Simulation summary

InCrF6 (R-3); GW (G0W0 from r2SCAN); distance between the two spins' conduction bottoms 0.42 eV
rhombohedral GaCrB2O6 (R-3, no. 148); GW (G0W0 from r2SCAN); distance between the two spins' conduction bottoms 0.33 eV